| Crystal | Space group | System | Functional | Calculated band gap [eV] |
|---|---|---|---|---|
| (110)-oriented Cs2LuAgF6 surface | Fm-3m, #225 | 12.9 Å film | GGA-PBEsol | 2.53 |
| (110)-oriented Fr2TeS2 surface | Cmc21, #36 | 19.2 Å film | HSE06 | 2.33 |